Formula, Symmetry, System, Functional, Result
CuPdTe2, "P-3m1, #164", -, DFT-r2SCAN, minimum over directions of the r2SCAN phonon-limited resistivity ρ at 300 K 17.62 micro-ohm cm; resistivity ratio of the least conductive to the most conductive direction at the r2SCAN level 1.06; Ziman resistivity ρe-ph at T = 77 K (r²SCAN) 3.85 micro-ohm cm; temperature coefficient of the phonon-limited resistivity at 300 K in r2SCAN 0.343 % per K; Drude mean free time of electrons at 300 K from the r2SCAN functional 6.2 fs; intraband plasma energy at the r2SCAN level 6.54 eV
Sn20Te9S30Cl20, "P1, #1", nonmagnetic calculation, r2SCAN+rVV10, formation energy from the elements -0.64 eV per atom